Calculated properties

With r2SCAN, we obtain for C3Hf2Zr (space group P-3m1, no. 164) an interband part of Im ε(ω) at a photon energy of 0.5 eV of 28, an interband part of Im ε(ω) at a photon energy of 0.75 eV of 31, an interband part of Im ε(ω) at a photon energy of 1 eV of 25, an interband part of Im ε(ω) at a photon energy of 1.25 eV of 20, an interband part of Im ε(ω) at a photon energy of 1.5 eV of 17 and an interband part of Im ε(ω) at a photon energy of 2 eV of 14.
Calculations on H2Sm (space group Fm-3m, no. 225) with r2SCAN yield an interband part of Im ε(ω) at a photon energy of 3 eV of 8.3 and an interband part of Im ε(ω) at a photon energy of 5 eV of 6.0.
With r2SCAN, we obtain for Fe3PtTi4 (space group P4/mmm, no. 123) an interband part of Im ε(ω) at a photon energy of 3 eV of 19 and an interband part of Im ε(ω) at a photon energy of 5 eV of 9.9.
Calculations on FeMoNb2 (space group P4/mmm, no. 123) with r2SCAN yield an interband part of Im ε(ω) at a photon energy of 0.5 eV of 59, an interband part of Im ε(ω) at a photon energy of 0.75 eV of 45, an interband part of Im ε(ω) at a photon energy of 1 eV of 40, an interband part of Im ε(ω) at a photon energy of 1.25 eV of 35, an interband part of Im ε(ω) at a photon energy of 1.5 eV of 28 and an interband part of Im ε(ω) at a photon energy of 2 eV of 30.
Calculations on C2ErMo (space group Pnma, no. 62) with r2SCAN yield an interband part of Im ε(ω) at a photon energy of 3 eV of 14 and an interband part of Im ε(ω) at a photon energy of 5 eV of 9.2.
Calculations on C2Ti3 (space group C2/m, no. 12) with r2SCAN yield an interband part of Im ε(ω) at a photon energy of 3 eV of 12 and an interband part of Im ε(ω) at a photon energy of 5 eV of 8.8.
Calculations on Ca2Pt3Sr2 (space group R-3m, no. 166) with r2SCAN yield an interband part of Im ε(ω) at a photon energy of 0.5 eV of 48, an interband part of Im ε(ω) at a photon energy of 0.75 eV of 45, an interband part of Im ε(ω) at a photon energy of 1 eV of 28, an interband part of Im ε(ω) at a photon energy of 1.25 eV of 16, an interband part of Im ε(ω) at a photon energy of 1.5 eV of 13 and an interband part of Im ε(ω) at a photon energy of 2 eV of 16.
With r2SCAN, we obtain for BaSrPd2 (space group Pmc21) an interband part of Im ε(ω) at a photon energy of 0.5 eV of 43, an interband part of Im ε(ω) at a photon energy of 0.75 eV of 32, an interband part of Im ε(ω) at a photon energy of 1 eV of 34, an interband part of Im ε(ω) at a photon energy of 1.25 eV of 21, an interband part of Im ε(ω) at a photon energy of 1.5 eV of 16 and an interband part of Im ε(ω) at a photon energy of 2 eV of 10.